Crystal  Symmetry  Functional  Stokes shift of Sb³⁺ [eV]
Mg2Ge3O8  No. 12  r²SCAN with spin-orbit coupling, ΔSCF  1.27